DFT results

crystal & symmetry & system & functional & remark & result \\
\hline
TaSi2 & P6222 & dissolved Rh, rich limits set by the pure elements or spontaneous vacancies, ignoring other compounds & optB86b-vdW on r2SCAN geometries & not checked against measurements & equilibrium activation energy for diffusion by the interstitial mechanism, relative to its most stable site (Ta-rich limit) 4.06 eV; equilibrium activation energy for diffusion by the interstitial mechanism, relative to its most stable site (Si-rich limit) 4.42 eV \\
added chlorine atom in amorphous W$_{36}$Si$_{14}$N$_{50}$ & - & in one cell, at the most stable site, with nearby atoms W 2.54, W 2.75, N 2.77, N 2.85, W 3.18 Å away, without zero-point energy & RPBE on rescaled r2SCAN geometries & not checked against measurements; a site's energy may be too low, if the glass itself settled; a learned potential made the glass & solution energy E$_{sol}$ at the lowest-energy site (per atom, referenced to Cl$_2$ gas) -0.74 eV \\
4H-SiC & P63mc & N on C's site next to a vacancy of C, on the hexagonal site of C and the quasi-cubic site of C, net spin 0 μB at charge +1 and 1 μB at charge 0, in a metastable form at charge 0 & HSE06 + one-dimensional multiphonon theory & other routes probably dominate; such values missed their lab check badly, and real capture can be far faster & direct multiphonon hole capture cross-section at 300 K, charge state 0 8.6e-23 cm²; direct multiphonon hole capture cross-section at 150 K, charge state 0 2e-23 cm²; direct multiphonon hole capture cross-section at 450 K, charge state 0 4.3e-22 cm²; direct multiphonon hole capture coefficient at 300 K for the defect in charge state 0 7.8e-16 cm³/s; E$_a$ of the hole-capture cross-section σ$_p$(T) around 300 K (initial charge state q = 0) 0.08 eV \\
surface step TaF_ads → Ta_ads + F_ads on Al$_3$Ta(110) (Al-terminated) with 9.3 C per nm² preadsorbed & - & 1.4 nm² cell & r2SCAN+rVV10//rev-vdW-DF2 & the same calculation in rev-vdW-DF2 missed its lab check on clean surfaces' barriers; the surface itself rearranges; the layer rearranges into a lower form than its reference; an adsorbed state may be short-lived; the layer has a lower arrangement that the search missed; the barrier may be too high, as the path starts above the reactants' lowest state; the saddle has no imaginary mode on a rigid slab; counts from the reactant's rearranged layer; the top may be too high, as its layer is in a higher form than the reactant's; the search may have missed a lower arrangement of the layer; may include a further rebuilding of the surface; the barrier may be too low, as DFT didn't follow the whole path & E$_{TS}$ − E$_{IS}$, with the adsorbed reactant as initial state 1.81 eV \\